DFT results

Formula  Functional  Remark  Schottky barrier to the conduction band [eV]  Schottky barrier to the valence band [eV]
monolayer MoS2 on Td-WTe2  r2SCAN+rVV10 with HSE06 band edges  this method failed a lab check: a barrier's change between two contacts, against spectra  0.464  1.614